ErNiPb (space group Pnma, No. 62) by PBE → formation energy -0.40 eV per atom
Bi3TiAl2O9 (space group P4/mmm, No. 123) by PBE (remark: doubtful: it includes the strain energy of another functional's geometry) → formation energy -1.96 eV per atom
Pb2ScTaO6 (space group P4/mmm) by PBE (remark: doubtful: it includes the strain energy of another functional's geometry) → formation energy -2.29 eV per atom
NaFeTi3O8 (space group Cm, No. 8) by PBE+U → formation energy -3.01 eV per atom
Ga3AlPBi3 (space group Cm, No. 8) by PET-OMAD-S (machine-learned potential) → formation energy 0.00 eV per atom
Mg4SSeTe2 (space group Pm, No. 6) by PBEsol (remark: doubtful: it includes the strain energy of another functional's geometry) → formation energy -1.02 eV per atom
Li3PS4 (space group I-42m) by r²SCAN → formation energy -1.10 eV per atom
Mg7HgSe6Te2 (space group Amm2, No. 38) by PBEsol → formation energy -0.98 eV per atom
NbP (space group I41md, No. 109) by r²SCAN (remark: doubtful: it includes the strain energy of another functional's geometry) → formation energy -1.06 eV per atom
L12 PtNi3 by r²SCAN → formation energy -0.09 eV per atom
Ag2Si2O5 (space group P2, No. 3) by r²SCAN (remark: doubtful: it includes the strain energy of another functional's geometry) → formation energy -2.02 eV per atom
TiV2NbO8 (space group Cmm2) by PBEsol (remark: doubtful: it includes the strain energy of another functional's geometry) → formation energy -2.64 eV per atom
TiAgGa2 (space group P4/mmm, No. 123) by PBEsol → formation energy -0.33 eV per atom
YIn2Al2N5 (space group Cm, No. 8) by PBEsol (remark: doubtful: it includes the strain energy of another functional's geometry) → formation energy -0.80 eV per atom
AlSbO4 (space group P63mc) by PBE → formation energy -1.78 eV per atom
Re4S4Se3Te (space group P3m1, No. 156) by PET-OMat-S (machine-learned potential) (remark: doubtful: it includes the strain energy of another functional's geometry) → formation energy -0.12 eV per atom
TaNbC2 (space group Pm, No. 6) by r2SCAN+rVV10 (remark: doubtful: it includes the strain energy of another functional's geometry) → formation energy -0.22 eV per atom
RbKLu2S4 (space group C2/m, No. 12) by PBE → formation energy -1.84 eV per atom
ThCu2H2 (space group P6/mmm, No. 191) by LDA → formation energy -0.37 eV per atom
Li4CTe6O (space group P-62m, No. 189) by RPBE (remark: doubtful: it includes the strain energy of another functional's geometry) → formation energy -0.23 eV per atom
In4Ga2P3As3 (space group Cm, No. 8) by PBE → formation energy -0.26 eV per atom
Mg2SnTiO6 (space group Pmm2) by MACE-MPA-0 (machine-learned potential) → formation energy -2.39 eV per atom
Sn4S3Se5 (space group P3m1) by r2SCAN+rVV10 (remark: doubtful: it includes the strain energy of another functional's geometry) → formation energy -0.18 eV per atom
AlB3N4 (space group Pmm2, No. 25) by PET-MAD-S 1.6 (machine-learned potential) (remark: doubtful: it includes the strain energy of another functional's geometry) → formation energy -1.16 eV per atom
MgCuO2 (space group Amm2) by PBEsol → formation energy -1.61 eV per atom
PbTiO3 (space group Imma, No. 74) by PBEsol → formation energy -2.40 eV per atom [experiment: PbTiO3 (macedonite, P4mm): formation enthalpy -1198.7 kJ/mol, or -2.4847 eV/atom (298.15 K)]
RhCu5Al2 (space group R-3m, No. 166) by revTPSS (remark: doubtful: it includes the strain energy of another functional's geometry) → formation energy -0.23 eV per atom
HgTe (space group P63/mmc, No. 194) by PBEsol → formation energy -0.02 eV per atom [experiment: HgTe (F-43m): formation enthalpy -7.6 kcal/mol (298 K)]
LuScN2 (space group P4/mmm, No. 123) by rev-vdW-DF2 → formation energy -2.12 eV per atom
Hf2VC3 (space group P21/m, No. 11) by PBEsol → formation energy -0.74 eV per atom
Li2Zn2AlSb (space group R3m, No. 160) by MACE-MPA-0 (machine-learned potential) → formation energy -0.22 eV per atom
CdZnTe2 (space group P3m1, No. 156) by PET-OMAD-S (machine-learned potential) → formation energy -0.37 eV per atom